When the N–Y complex (N_{i}–Y_{Al}) in AlN (charge +1, spin 1, about C1 symmetry, nucleus: N with 1 N at 1.25 Å, 2 Al at 1.88 to 1.95 Å and 1 Y at 2.39 Å, part of the defect, 1.25 Å from the atom with the most spin) is calculated with HSE06, the ¹⁴N HFC principal value Aii (lowest in magnitude) is -11.3 MHz, the ¹⁴N A-tensor eigenvalue of intermediate magnitude is 13.9 MHz, the principal ¹⁴N hyperfine coupling constant of largest magnitude is 21.0 MHz and the core-polarization contribution to the ¹⁴N isotropic hyperfine coupling constant is -18.3 MHz.
When the Mg–Fe complex (Mg_{Ga}–Fe_{Ga}) in GaN (charge -1, spin 5/2, about Cs symmetry, nucleus: N with 3 Ga at 1.94 Å and 1 Fe at 1.98 Å, 1.98 Å from the atom with the most spin, mean of 2 alike) is calculated with HSE06, the ¹⁴N HFC principal value Aii (lowest in magnitude) is 3.80 MHz, the ¹⁴N A-tensor eigenvalue of intermediate magnitude is 3.98 MHz, the principal ¹⁴N hyperfine coupling constant of largest magnitude is 6.88 MHz and the core-polarization contribution to the ¹⁴N isotropic hyperfine coupling constant is -1.43 MHz.
When the Si–C complex (Si_{B}–C_{N}) in cubic BN (charge +1, spin 1/2, about C3v symmetry, nucleus: N with 4 B at 1.56 Å, 4.24 Å from the atom with the most spin, mean of 3 alike) is calculated with HSE06 (remark: probably depends on the cell's size), the ¹⁴N HFC principal value Aii (lowest in magnitude) is -0.27 MHz, the ¹⁴N A-tensor eigenvalue of intermediate magnitude is -0.27 MHz, the principal ¹⁴N hyperfine coupling constant of largest magnitude is 2.78 MHz and the core-polarization contribution to the ¹⁴N isotropic hyperfine coupling constant is -1.01 MHz.